{"compound": "Li2CdSnBr6", "space_group": "R3", "system": "+1.5% biaxial strain in the (10-10) plane, other dimensions held", "method": "HSE", "average distance from each atom to its closest neighbor [angstrom]": 2.753, "smallest first-neighbour distance of cadmium [angstrom]": 2.775, "longest Cd–neighbour distance in the first coordination sphere [angstrom]": 2.861}
{"compound": "In3AlAs4", "space_group": "P3m1", "system": "on the lattice of In3AlP4", "method": "r²SCAN", "average distance from each atom to its closest neighbor [angstrom]": 2.487, "avg. NN distance at the As site (4 neighbors) [angstrom]": 2.513}
{"compound": "PbSn₂Si", "space_group": "I4̄2d", "system": "+2% strain along [110], no Poisson relaxation", "method": "r²SCAN", "average distance from each atom to its closest neighbor [angstrom]": 2.706, "smallest first-neighbour distance of tin [angstrom]": 2.635, "longest Sn–neighbour distance in the first coordination sphere [angstrom]": 2.933}
{"compound": "Zn₃HfAg₂", "space_group": "P4/mmm", "system": "lattice fixed to that of Mg₂HfZn₃", "method": "r²SCAN", "average distance from each atom to its closest neighbor [angstrom]": 2.801, "avg. NN distance at the Ag site (14 neighbors) [angstrom]": 2.981}
{"compound": "ZrC₂", "space_group": "P6/mmm", "system": "lattice fixed to that of ZrB₂", "method": "r²SCAN", "average distance from each atom to its closest neighbor [angstrom]": 2.069, "avg. NN distance at the C site (3 neighbors) [angstrom]": 1.829}
{"compound": "Ti3SeS", "space_group": "Cmcm", "system": "on the lattice of Zr3SeS", "method": "r²SCAN", "average distance from each atom to its closest neighbor [angstrom]": 2.537, "average distance from the Ti site to its first coordination shell [angstrom]": 2.807}
{"compound": "ZrHf₅O₆", "space_group": "P6̄", "system": "sheared by +1.5% between the [11̄00] and [0001] axes", "method": "r²SCAN", "average distance from each atom to its closest neighbor [angstrom]": 2.156, "smallest first-neighbour distance of zirconium [angstrom]": 2.248, "longest Zr–neighbour distance in the first coordination sphere [angstrom]": 2.280}
{"compound": "Sr₂GeSe₄", "space_group": "P2₁/m", "system": "lattice fixed to that of Sr₂GeS₄", "method": "r²SCAN", "average distance from each atom to its closest neighbor [angstrom]": 2.520, "average distance from the Se site to its first coordination shell [angstrom]": 2.318}
{"compound": "Ga4BAs5", "space_group": "R3m", "system": "+1% uniaxial strain along [11-20], other dimensions held", "method": "r²SCAN", "average distance from each atom to its closest neighbor [angstrom]": 2.337, "smallest first-neighbour distance of gallium [angstrom]": 2.414, "longest Ga–neighbour distance in the first coordination sphere [angstrom]": 2.455}
{"compound": "NiHg", "space_group": "Pm3̄m", "system": "lattice fixed to that of AuNi", "method": "r²SCAN", "average distance from each atom to its closest neighbor [angstrom]": 2.623, "avg. NN distance at the Hg site (8 neighbors) [angstrom]": 2.623}
{"compound": "HfPdCuGa2", "space_group": "I-4m2", "system": "on the lattice of HfPdCuSi2", "method": "r²SCAN", "average distance from each atom to its closest neighbor [angstrom]": 2.441, "avg. NN distance at the Ga site (5 neighbors) [angstrom]": 2.362}
{"compound": "Al₄GaAs₄Sb", "space_group": "Imm2", "system": "lattice fixed to that of InAl₄As₄Sb", "method": "r²SCAN", "average distance from each atom to its closest neighbor [angstrom]": 2.524, "avg. NN distance at the Ga site (4 neighbors) [angstrom]": 2.516}
{"compound": "TiO₂ (titanium dioxide)", "space_group": "Pmn2₁", "system": "lattice fixed to that of HfO₂", "method": "r²SCAN", "average distance from each atom to its closest neighbor [angstrom]": 1.913, "avg. NN distance at the Ti site (7 neighbors) [angstrom]": 2.183}
{"compound": "Zn₃PdRh₂", "space_group": "P4/mmm", "system": "(100) plane strained biaxially by +1%, remaining dimensions unchanged", "method": "r²SCAN", "average distance from each atom to its closest neighbor [angstrom]": 2.598, "smallest first-neighbour distance of palladium [angstrom]": 2.652, "longest Pd–neighbour distance in the first coordination sphere [angstrom]": 2.652}
{"compound": "MnSr₂O₄", "space_group": "I4/mmm", "system": "(100) plane strained biaxially by +2.4%, remaining dimensions unchanged", "method": "r²SCAN", "remark": "not the ground state", "average distance from each atom to its closest neighbor [angstrom]": 2.123, "smallest first-neighbour distance of strontium [angstrom]": 2.614, "longest Sr–neighbour distance in the first coordination sphere [angstrom]": 2.719}
{"compound": "V₃WC₄", "space_group": "Pmm2", "system": "lattice fixed to that of WMo₃C₄", "method": "r²SCAN", "average distance from each atom to its closest neighbor [angstrom]": 2.179, "avg. NN distance at the V site (6 neighbors) [angstrom]": 2.193}
{"compound": "GaClBr₂", "space_group": "P1", "system": "lattice fixed to that of InClBr₂", "method": "r²SCAN+D3(BJ)", "average distance from each atom to its closest neighbor [angstrom]": 2.496, "avg. NN distance at the Ga site (6 neighbors) [angstrom]": 2.529}
{"compound": "AsTe₂", "space_group": "C2/m", "system": "sheared by +4.5% between the [001] and [010] axes", "method": "r²SCAN", "average distance from each atom to its closest neighbor [angstrom]": 2.678, "smallest first-neighbour distance of tellurium [angstrom]": 2.611, "longest Te–neighbour distance in the first coordination sphere [angstrom]": 3.254}
{"compound": "PbRu2O6", "space_group": "P-31m", "system": "on the lattice of PbMn2O6", "method": "r²SCAN", "average distance from each atom to its closest neighbor [angstrom]": 1.955, "avg. NN distance at the Ru site (6 neighbors) [angstrom]": 1.934}
{"compound": "TaP (tantalum phosphide)", "space_group": "I4₁md", "system": "-2.4% strain along [110], no Poisson relaxation", "method": "r²SCAN", "average distance from each atom to its closest neighbor [angstrom]": 2.485, "smallest first-neighbour distance of tantalum [angstrom]": 2.485, "longest Ta–neighbour distance in the first coordination sphere [angstrom]": 2.537}
{"compound": "Ni₅Mn", "space_group": "Cmmm", "system": "sheared by +3.38% between the [100] and [010] axes", "method": "r²SCAN", "average distance from each atom to its closest neighbor [angstrom]": 2.435, "smallest first-neighbour distance of manganese [angstrom]": 2.460, "longest Mn–neighbour distance in the first coordination sphere [angstrom]": 2.545}
{"compound": "CsGeSbBr₆", "space_group": "P312", "system": "lattice fixed to that of CsSnSbBr₆", "method": "r²SCAN", "average distance from each atom to its closest neighbor [angstrom]": 2.945, "avg. NN distance at the Ge site (6 neighbors) [angstrom]": 2.857}
{"compound": "ZnPb₂Se₃", "space_group": "Cc", "system": "lattice fixed to that of Cd₂ZnSe₃", "method": "HSE", "average distance from each atom to its closest neighbor [angstrom]": 2.575, "avg. NN distance at the Pb site (4 neighbors) [angstrom]": 2.959}
{"compound": "Pb4GeSe3Te2", "space_group": "R3m", "system": "on the lattice of Pb4SnSe3Te2", "method": "HSE", "average distance from each atom to its closest neighbor [angstrom]": 3.026, "avg. NN distance at the Ge site (6 neighbors) [angstrom]": 2.974}